DFT results

Crystal  Symmetry  System  Functional  Remark  Result
tetragonal TiCu4ZnAl2  P4/mmm  -  r2SCAN+SOC  -  calculated bandgap energy 0.00 eV
Sr3YAl8  P3m1  on the lattice of Ca3YAl8  PBEsol  -  electrical resistivity at 300 K 28.3 micro-ohm cm
rhombohedral SrPdCuZn  R3m  -  r2SCAN  -  mean atomic volume 21.4 Å3/atom
triclinic In4Al3GaO12  P-1  -  PBEsol  doubtful  directional harmonic mean hole mass ⟨1/m_h*⟩⁻¹ 2.610 m0
rutile TiO2  -  +5.4% [110]/[001] shear strain  PBEsol  -  strain energy E_s 11.29 meV/atom; shear stress 6.480 GPa
Hf4Nb4ZnIn  Cmmm  -  PET-OMat-S (machine-learned potential)  -  lowest optical-branch frequency at the BZ center (negative for an imaginary mode) 75.57 cm^-1
rhombohedral B2NP  R3m  -0.75% equibiaxial strain in (0001)  r2SCAN  -  lowest optical-branch frequency at the BZ center (negative for an imaginary mode) 203.4 cm^-1
orthorhombic CsRbSbF5  Amm2  -  PBEsol  -  formation enthalpy -2.63 eV atom⁻¹